1. CH3OH adsorbed on Ir(111) precovered with 3.1 acac per nm², 1.61 nm² cell, acac: acetylacetonate: optB88-vdW//rev-vdW-DF2 (remark: the same calculation in rev-vdW-DF2 missed its lab check on clean surfaces; the layer has a lower arrangement that the search missed; the search may have missed a lower arrangement of the layer; the clean surface's cell may differ in width; it binds differently on the clean surface) adsorption energy difference from the bare surface (positive if weaker) 0.21 eV
2. chd adsorbed on Mo(110) precovered with 2.3 (EtCp) per nm², 1.75 nm² cell, chd: 1,3-cyclohexadiene: r²SCAN+rVV10//rev-vdW-DF2 (remark: the same calculation in rev-vdW-DF2 missed its lab check on clean surfaces; the clean surface's cell may differ in width) adsorption energy difference from the bare surface (positive if weaker) 1.56 eV
3. Ru(Me-amd)2(CO)2 adsorbed on Ru(10-15) precovered with 5.9 Si per nm², 1.69 nm² cell, Me-amd: N,N'-dimethylacetamidinate: optB88-vdW//rev-vdW-DF2 (remark: the same calculation in rev-vdW-DF2 missed its lab check on clean surfaces; an adsorbed state may be short-lived; the clean surface was searched harder than the layer; it binds differently on the clean surface) adsorption energy difference from the bare surface (positive if weaker) 2.86 eV
4. adsorbed N$_{2}$H$_{4}$ on the rhodium (111) surface already bearing 1.9 methylcyclopentadienyl groups per square nanometer, surface cell area 1.57 nm²: RPBE//rev-vdW-DF2 (remark: the same calculation in rev-vdW-DF2 missed its lab check on clean surfaces; the clean surface's cell may differ in width) adsorption energy difference from the bare surface (positive if weaker) 0.33 eV